Calculated properties

When SnSiGe2 (space group P-4m2) is calculated with RPA@r2SCAN, the mixing enthalpy with respect to F-43m SiGe and F-43m SnGe is 45.70 meV atom⁻¹.